r2SCAN+rVV10 run on Ti2MoAs5 (Cm) finished: E_f = -0.63 eV per atom
r2SCAN+U run on orthorhombic NiPd2O3 (Pmm2) finished: E_f = -0.76 eV per atom
SCAN run on sillimanite (Al2SiO5) finished: E_f = -3.24 eV per atom [expt.: formation enthalpy = -2586.1 kJ/mol (sillimanite, 298 K, assessed for consistency with phase equilibria)]
r2SCAN+rVV10 run on tetragonal Mn3CoP3 (P4/nmm) finished: E_f = -0.52 eV per atom
HSE06 hybrid DFT run on monoclinic TiW6O2N10 (C2/m) finished: E_f = -0.74 eV per atom
r2SCAN+U+rVV10 run on triclinic Rb7Mn2I11 (P1) finished: E_f = -1.43 eV per atom
r2SCAN meta-GGA run on trigonal ScAl2N3 (P3m1) finished: E_f = -1.77 eV per atom
r2SCAN meta-GGA run on tetragonal HfTi2O6 (P4_2/mnm) finished: E_f = -3.44 eV per atom